{"formula": "Al2 Co1 Fe2 Ga2", "sg": "Fmmm", "case": "-3% (001) biaxial strain", "xc": "PBEsol+DMFT", "largest paramagnetic-state d-shell local moment at long times [Bohr magnetons]": 0.238, "largest instantaneous d-electron local moment [Bohr magnetons]": 1.652, "quasiparticle mass enhancement 1/Z": 1.365}
{"formula": "O3 Y2 Zr1", "sg": "P-3m1", "xc": "AM05", "remark": "doubtful: it includes the strain energy of another functional's geometry", "formation energy [eV atom⁻¹]": -2.77}
{"formula": "Co1 Pd1 Ru1", "sg": "P3m1", "xc": "r2SCAN", "magnetic moment [μB/atom]": 0.72}
{"formula": "Co2 Ge1 Nb2 Si1", "sg": "Pmc21", "xc": "rSCAN", "remark": "doubtful: the average over energy may be far from the value at the Fermi level itself, and can even change the other way", "DOS within ~0.4 eV of E_F [states/eV per atom]": 0.511}
{"formula": "VNi2Si3", "sg": "Fmmm", "xc": "LDA", "DOS within ~0.4 eV of E_F [states/eV per atom]": 0.534, "DOS spin polarization near E_F [%]": -1.11, "maximum atom-resolved spin moment [Bohr magnetons]": 0.242}
{"formula": "OsTeSe", "sg": "P2/m", "xc": "SCAN+rVV10", "formation energy [eV atom⁻¹]": -0.11}
{"formula": "fluorite-type PtAl2", "sg": "Fm-3m", "xc": "LDA (VWN)", "calculated bandgap energy [eV]": 0.00, "measured": "band gap = 0 eV (a metal, no gap)"}
{"formula": "Be2 K1 Pb2 Rb3", "sg": "Pm", "xc": "PET-OMAD-S (machine-learned potential)", "lowest zone-center optical phonon frequency (negative if imaginary) [1/cm]": 29.01}
{"formula": "Cu1 Ga4 Pd1 Ti2", "sg": "Amm2", "xc": "r2SCAN", "DOS within ~0.2 eV of E_F [states/eV per atom]": 0.517}
{"formula": "Sc2TaCo", "sg": "Imm2", "case": "-1% biaxial strain in the (010) plane", "xc": "r2SCAN+rVV10", "cell volume per atom [Å^3/atom]": 17.7}
{"formula": "Ni3AgSn3", "sg": "Cm", "xc": "PBEsol+DMFT", "largest paramagnetic-state d-shell local moment at long times [Bohr magnetons]": 0.057, "largest instantaneous d-electron local moment [Bohr magnetons]": 0.960, "quasiparticle mass enhancement 1/Z": 1.220}
{"formula": "C22H12S2", "sg": "P21", "xc": "B3PW91", "calculated direct band gap [eV]": 2.661}
{"formula": "Au1 F6 Ni1", "sg": "P-3", "xc": "PBEsol", "DOS within ~0.4 eV of E_F [states/eV per atom]": 0.415, "DOS spin polarization near E_F [%]": -24.29, "maximum atom-resolved spin moment [Bohr magnetons]": 1.265, "total energy with respect to the R-3-ordered phase [meV per atom]": -6.617}
{"formula": "PrGaO3", "sg": "Pm-3m", "xc": "LDA", "magnetic moment [μB/atom]": 0.40}
{"formula": "Al6 Zr1", "sg": "Fm-3m", "xc": "LDA", "bulk modulus [GPa]": 92}
{"formula": "Fe3 Mn2 Pd3", "sg": "Pmmm", "case": "-0.8% (001) biaxial strain", "xc": "PBEsol+DMFT", "remark": "not the ground state", "largest paramagnetic-state d-shell local moment at long times [Bohr magnetons]": 3.852, "largest instantaneous d-electron local moment [Bohr magnetons]": 3.954}